Calculated properties

formula  space group  system  theory  formation energy [eV atom⁻¹]  observed
BaSrHf2O6  Pmn21  -  DFT (r2SCAN)  -3.64  -
O4Rb4Sn  I41/acd  -  DFT (r2SCAN)  -1.52  -
Y3Zr9Pt9Au3Sb16  R3m  -  DFT (r2SCAN)  -0.85  -
AgCu3O12V4  R3  -  r2SCAN+U  -1.75  -
PbBi8Sb4As3  R3m  -  r2SCAN+rVV10  0.01  -
Mn2Fe3Ni3  R3m  -  DFT (r2SCAN)  -0.09  -
MgN2Ta  P63/mmc  treated as non-magnetic  DFT (r2SCAN)  -1.29  -
KCuSc2Te4  Cmcm  -  hybrid DFT (HSE06)  -1.18  -
RaPbF6  Cmme  -  DFT (r2SCAN)  -2.91  -
HfO12Pb4Ti3  I4mm  -  hybrid DFT (HSE06)  -2.41  -
IrPdPt  P4/nmm  -  r2SCAN+rVV10  -0.01  -
Ca3SnO2  P63/mmc  -  DFT (r2SCAN)  -2.27  -
tantalum oxide dichloride  C2/m  -  r2SCAN+rVV10  -2.16  TaOCl2 (phase not stated): formation enthalpy -188 kcal/mol (298 K)
Ge2O3  R-3c  -  hybrid DFT (HSE06)  -1.45  -
Mo3C2H  Immm  -  DFT (r2SCAN)  -0.03  -
Ti4C3O  R-3m  -  DFT (r2SCAN)  -1.48  -
NRe2W  P-6m2  -  DFT (r2SCAN)  -0.18  -
MoGeAs  C2/m  -  hybrid DFT (HSE06)  -0.19  -
Pb2BiSn2PTe4  Cm  -  DFT (r2SCAN)  -0.26  -
MoSI  F-43m  -  DFT (r2SCAN)  -0.73  -
InGeAsS  P3m1  -  r2SCAN+rVV10  -0.34  -
HfTiSn2O6  R3  -  DFT (r2SCAN)  -2.63  -
AgInSeTe  I212121  -  DFT (r2SCAN)  -0.44  -
Ba4K2Sn29Zn5  R3m  -  r2SCAN+rVV10  -0.28  -